Within ωB97M(2) with measured sublimation enthalpies and rev-vdW-DF2's formation energy of the solid, the reaction Ni(EtCp)2(g) + 2 SiH4(g) → NiSi2(s) + 2 cyclo[C(CCH2)CHCHCHCH](g) + 7 H2(g) (remark: the same calculation in ωB97M-V missed its lab check) is found to have a ΔrH(298 K) of 4.77 eV.
the reaction MoH2(EtCp)2(g) + 28 N2O(g) → Mo(s) + 14 CO2(g) + 10 H2(g) + 28 N2(g) was studied in ωB97M(2) with measured sublimation enthalpies (remark: the same calculation in ωB97M-V missed its lab check), where its ΔrH(298 K) equals -82.08 eV.
Within ωB97M-V with measured sublimation enthalpies, the reaction IrCp(CO)2(g) + 5/12 O2(g) → Ir(s) + 5/6 CpH(g) + 17/6 CO(g) (remark: this method missed its lab check) is found to have a ΔrH(298 K) of -0.42 eV.
Within ωB97M-V with measured sublimation enthalpies and rev-vdW-DF2's formation energy of the solid, the reaction Pt(PF3)4(g) + 1/2 Si2H6(g) → PtSi(s) + 4 PF3(g) + 3/2 H2(g) (remark: this method missed its lab check) is found to have a ΔrH(298 K) of -0.16 eV.
TiSi2(s) formation via Ti(C6H6)2(g) + 2 SiH2I2(g) → TiSi2(s) + 2 C6H6(g) + 4 HI(g) was studied in ωB97M(2) with measured sublimation enthalpies and rev-vdW-DF2's formation energy of the solid (remark: the same calculation in ωB97M-V missed its lab check), where its ΔrH(298 K) equals 0.53 eV.
the reaction 1/2 [RuCl2(CO)3]2(g) + 1/3 B2H6(g) → Ru(s) + 2/3 BCl3(g) + 3 CO(g) + H2(g) was studied in CCSD(T) with measured sublimation enthalpies, where its ΔrH(298 K) equals 1.14 eV.
Within ωB97M(2) with measured sublimation enthalpies, the reaction 1/3 [CuI]3(g) → Cu(s) + 1/2 I2(g) (remark: the same calculation in ωB97M-V missed its lab check) is found to have a ΔrH(298 K) of 0.63 eV.
Within ωB97M-V with measured sublimation enthalpies and rev-vdW-DF2's formation energy of the solid, the reaction Co(CH2CHCH2)(CO)3(g) + 2 SiH3N(CH3)2(g) → CoSi2(s) + CH3CHCH2(g) + 2 HN(CH3)2(g) + 3 CO(g) + 3/2 H2(g) (remark: this method missed its lab check) is found to have a ΔrH(298 K) of -1.47 eV.
the reaction Ir(C2H4)2Cp(g) + 2 Al(CH3)3(g) → IrAl(s) + AlCp(g) + 7/2 C2H4(g) + 3 CH4(g) was studied in ωB97M-V with measured sublimation enthalpies and rev-vdW-DF2's formation energy of the solid (remark: this method missed its lab check), where its ΔrH(298 K) equals -1.27 eV.
the reaction Cu(hfac)2(g) + 2 Al(CH3CH(CH2)CH3)3(g) → CuAl2(s) + 3/2 CF3CHCHC(CF3)O(g) + 6 CH3C(CH2)CH3(g) + HCHO(g) + 3/2 CO(g) + 3 HF(g) (hfac: hexafluoroacetylacetonate) was studied in ωB97M-V with measured sublimation enthalpies and rev-vdW-DF2's formation energy of the solid (remark: this method missed its lab check), where its ΔrH(298 K) equals 3.51 eV.
Within ωB97M(2) with measured sublimation enthalpies and rev-vdW-DF2's formation energy of the solid, the reaction Ni(tmeda)Cl2(g) + Si2H6(g) → NiSi(s) + tmeda(g) + SiCl2(g) + 3 H2(g) (tmeda: tetramethylethylenediamine) (remark: the same calculation in ωB97M-V missed its lab check) is found to have a ΔrH(298 K) of 0.02 eV.
Within CCSD(T) with measured sublimation enthalpies and rev-vdW-DF2's formation energy of the solid, the reaction [RuCl2(CO)3]2(g) + 8 SiHCl3(g) → Ru2Si3(s) + 5 SiCl4(g) + 6 CO(g) + 8 HCl(g) is found to have a ΔrH(298 K) of 3.77 eV.
the reaction 2 CoCp2(g) + 5/2 [Al(N(CH3)2)3]2(g) + 5/2 H2(g) → Co2Al5(s) + 15 CH3NCH2(g) + 10 C2H4(g) was studied in ωB97M(2) with measured sublimation enthalpies and rev-vdW-DF2's formation energy of the solid (remark: the same calculation in ωB97M-V missed its lab check), where its ΔrH(298 K) equals 24.78 eV.
Within ωB97M(2) with measured sublimation enthalpies and rev-vdW-DF2's formation energy of the solid, the reaction Ni(PF3)4(g) + AlH3(N(CH3)3)(g) → NiAl(s) + N(CH3)3(g) + 4 PF3(g) + 3/2 H2(g) (remark: the same calculation in ωB97M-V missed its lab check) is found to have a ΔrH(298 K) of 2.60 eV.
Within ωB97M-V with measured sublimation enthalpies and rev-vdW-DF2's formation energy of the solid, the reaction Ta(N(CH3)2)5(g) + 3/2 [AlI3]2(g) + 2 H2(g) → Al3Ta(s) + 5 CH3NCH2(g) + 9 HI(g) (remark: this method missed its lab check) is found to have a ΔrH(298 K) of 14.86 eV.
the reaction 3 Rh(acac)(CO)2(g) + 4 SiH3CH3(g) → Rh3Si4(s) + 3 CH3CCH(g) + 3 CH2CO(g) + 9 CO(g) + 12 H2(g) + CH3(g) (acac: acetylacetonate) was studied in ωB97M-V with measured sublimation enthalpies and rev-vdW-DF2's formation energy of the solid (remark: this method missed its lab check), where its ΔrH(298 K) equals 11.66 eV.
the reaction Rh(EtCp)(chd)(g) + 13 (CH3)2NNH2(g) → Rh(s) + 13 CH3NCH2(g) + 13 HCN(g) + 43/2 H2(g) (chd: 1,3-cyclohexadiene) was studied in CCSD(T) with measured sublimation enthalpies, where its ΔrH(298 K) equals 15.50 eV.
the reaction Ta((CH3)3CN)(N(CH3)2)3(g) + 2 SiCl4(g) + 1/2 H2(g) → TaSi2(s) + CH3C(CH2)CH3(g) + 2 CH3NCH2(g) + 2 HCN(g) + 8 HCl(g) was studied in CCSD(T) with measured sublimation enthalpies and rev-vdW-DF2's formation energy of the solid, where its ΔrH(298 K) equals 11.24 eV.
Within ωB97M(2) with measured sublimation enthalpies and rev-vdW-DF2's formation energy of the solid, the reaction 9 Cu(P(CH3)3)Cp(g) + 13 Al(CH3)3(g) → Cu9Al4(s) + 9 AlCp(g) + 9 P(CH3)3(g) + 39 CH3(g) (remark: the same calculation in ωB97M-V missed its lab check) is found to have a ΔrH(298 K) of 73.70 eV.
the reaction Ti(N(CH3)2)2Cl2(g) + 15/4 [AlH(CH3)2]2(g) → Al3Ti(s) + 2 Al(N(CH3)2)(CH3)2(g) + 2 Al(CH3)2Cl(g) + 1/2 AlH2(CH3)(g) + 13/2 CH4(g) was studied in ωB97M-V with measured sublimation enthalpies and rev-vdW-DF2's formation energy of the solid (remark: this method missed its lab check), where its ΔrH(298 K) equals -2.96 eV.
Within ωB97M(2) with measured sublimation enthalpies and rev-vdW-DF2's formation energy of the solid, the reaction Rh(C2H4)2Cp(g) + Al(N(CH3)2)3(g) → RhAl(s) + CpH(g) + 2 CH3NCH2(g) + 2 C2H4(g) + HCN(g) + H2(g) + CH4(g) (remark: the same calculation in ωB97M-V missed its lab check) is found to have a ΔrH(298 K) of 2.30 eV.
the reaction Nb(N(CH3)2)5(g) + 2 SiCl4(g) + 3/2 H2(g) → NbSi2(s) + 5 HCN(g) + 5 CH4(g) + 8 HCl(g) was studied in ωB97M-V with measured sublimation enthalpies and rev-vdW-DF2's formation energy of the solid (remark: this method missed its lab check), where its ΔrH(298 K) equals 8.74 eV.
the reaction 3 IrCl(CO)3(g) + 13/6 Si3H8(g) → Ir3Si5(s) + 3/2 SiCl2(g) + 9 CO(g) + 26/3 H2(g) was studied in ωB97M(2) with measured sublimation enthalpies and rev-vdW-DF2's formation energy of the solid (remark: the same calculation in ωB97M-V missed its lab check), where its ΔrH(298 K) equals -1.13 eV.
the reaction 5 Nb(CH3)3Cl2(g) + 3/2 Si2Cl6(g) + 17 H2(g) → Nb5Si3(s) + 15 CH4(g) + 19 HCl(g) was studied in ωB97M-V with measured sublimation enthalpies and rev-vdW-DF2's formation energy of the solid (remark: this method missed its lab check), where its ΔrH(298 K) equals -8.72 eV.